| Crystal | Space group | Method | Bulk modulus [GPa] |
|---|---|---|---|
| Tc2N | P63/mmc | DFT-r2SCAN | 366 |
| Y3Se4 | C2/m | r2SCAN+rVV10 | 52 |
| half-Heusler ScPtSb | F-43m | r2SCAN+rVV10 | 128 |
| LaHg2 | P6/mmm | DFT-r2SCAN | 57 |
| Ge2SeCl2 | R3m | r2SCAN+D4 | 19 |
| Hg3InS4 | I-42m | DFT-PBEsol | 55 |
| Ca2YS3 | P-3m1 | DFT-r2SCAN | 73 |
| ScRu4Si3 | R-3m | DFT-r2SCAN | 247 |
| MgVRu2 | Fm-3m | DFT-r2SCAN | 209 |
| SrLaC4 | I4_1/amd | DFT-r2SCAN | 74 |
| Sc2O2Te | I4/mmm | DFT-r2SCAN | 98 |
| sodium metaaluminate | I-42d | DFT-r2SCAN | 85 |
| MgIn2P4 | I-42d | r2SCAN+rVV10 | 61 |
| In4AsSe | P-3m1 | DFT-r2SCAN | 39 |
| BaPd2P2 | I4/mmm | DFT-r2SCAN | 102 |
| LuGaO3 | P6_3cm | DFT-r2SCAN | 185 |